1. Mg2MnO3 in Immm: r2SCAN+U ratio of bulk modulus to shear modulus 1.55, longitudinal speed of sound 8.47 km/s, transverse sound velocity 4.98 km/s, Debye-averaged speed of sound 5.52 km/s, Debye temperature (Θ_D) 766 K, κ_min 2.2 W/(m K)
2. MgScInBr6 (magnesium scandium indium bromide) in P312: r2SCAN+rVV10 ratio of bulk modulus to shear modulus 2.52, longitudinal speed of sound 2.82 km/s, transverse sound velocity 1.44 km/s, Debye-averaged speed of sound 1.61 km/s, Debye temperature (Θ_D) 151 K, κ_min 0.32 W/(m K)